Computed values

Crystal & Symmetry & Functional & Remark & Result \\
\hline
CsCd2BO3Cl2 & R32 & LDA+U & - & electron effective mass 0.51 m₀ \\
RbScC2S4O2 & P-1 & LDA & doubtful: it includes the strain energy of another functional's geometry & formation energy -1.13 eV per atom \\
CdMg2SO2 & Cm & GGA-PBEsol & - & atomic volume 15.7 Å3/atom \\
KLuIn2Br6 & R3 & HSE06 & - & elastic tensor component C13 8.67 GPa; elastic tensor component C33 11.51 GPa; elastic tensor component C44 5.12 GPa; Poisson's ratio (Hill) 0.372; longitudinal sound velocity vl (polycrystalline) 2.012 km s⁻¹; transverse acoustic velocity vT in polycrystalline form 0.908 km s⁻¹ \\